When TaNb3C3 in R3m is calculated with MACE-MPA-0 (machine-learned potential), the lowest optical phonon frequency at Γ (imaginary shown as negative) is 68.88 cm^-1.
When MgSe6Zn5 in #156 is calculated with r2SCAN+D3(BJ), the orientationally averaged effective hole mass (harmonic average) is 0.384 m_e.